β-Ga2O3 (C2/m) with substitutional Mo_Ga at a concentration of 1.6×10²¹ cm⁻³ (4.17% of Ga sites), ordered neutral dopants, site CN = 6 (O neighbors), undoped-host lattice (r2SCAN), w/o SOC by TASK on r2SCAN geometries (remark: not checked against measurements) -> computed mean energy of the lowest majority-spin impurity band in the gap (above the valence band edge) 2.52 eV, computed bottom of the lowest majority-spin impurity band in the gap (above the valence band edge) 2.48 eV, computed top of the lowest majority-spin impurity band in the gap (above the valence band edge) 2.54 eV, lowest in-gap impurity-band filling (majority spin) 100 %, share on Mo of the lowest majority-spin impurity band in the gap 82 %, share on Mo's neighbors of the lowest majority-spin impurity band in the gap 10 %
GaN:Si (P63mc, [Si] = 1.2×10²¹ cm⁻³, 2.78% of N sites), neutral dopants in a periodic supercell, undoped r2SCAN lattice parameters, without SOC by LAK on r2SCAN geometries (remark: not checked against measurements; the valence band edge is ill-defined) -> computed mean energy of the lowest majority-spin impurity band in the gap (above the valence band edge) 0.39 eV, computed bottom of the lowest majority-spin impurity band in the gap (above the valence band edge) 0.16 eV, computed top of the lowest majority-spin impurity band in the gap (above the valence band edge) 0.59 eV, lowest in-gap impurity-band filling (majority spin) 100 %, share on Si of the lowest majority-spin impurity band in the gap 23 %, share on Si's neighbors of the lowest majority-spin impurity band in the gap 28 %
hexagonal SiC (4H, P6₃mc) with 1.3×10²¹ Ga atoms/cm³ occupying 2.78% of the C positions, neutral impurity under periodic boundary conditions, hexagonal-layer site surrounded by 4 Si, site-symmetry group 3m, cell held at the undoped r2SCAN lattice, without spin-orbit coupling by LAK on r2SCAN geometries (remark: not checked against measurements; another form is close in energy, and other methods may prefer it; the valence band edge is ill-defined) -> computed mean energy of the lowest majority-spin impurity band in the gap (above the valence band edge) 0.43 eV, computed bottom of the lowest majority-spin impurity band in the gap (above the valence band edge) 0.13 eV, computed top of the lowest majority-spin impurity band in the gap (above the valence band edge) 0.61 eV, lowest in-gap impurity-band filling (majority spin) 100 %, share on Ga of the lowest majority-spin impurity band in the gap 32 %, share on Ga's neighbors of the lowest majority-spin impurity band in the gap 27 %
GaN (P63mc) with Si on 6.25% of the N sites (2.7×10²¹ cm⁻³), periodic array of neutral dopants, at the undoped r2SCAN lattice, no spin-orbit coupling by HSE06 on r2SCAN geometries (remark: not checked against measurements; the valence band edge is ill-defined) -> computed mean energy of the lowest majority-spin impurity band in the gap (above the valence band edge) 0.090 eV, computed bottom of the lowest majority-spin impurity band in the gap (above the valence band edge) -0.24 eV, computed top of the lowest majority-spin impurity band in the gap (above the valence band edge) 0.70 eV, lowest in-gap impurity-band filling (majority spin) 100 %, share on Si of the lowest majority-spin impurity band in the gap 23 %, share on Si's neighbors of the lowest majority-spin impurity band in the gap 35 %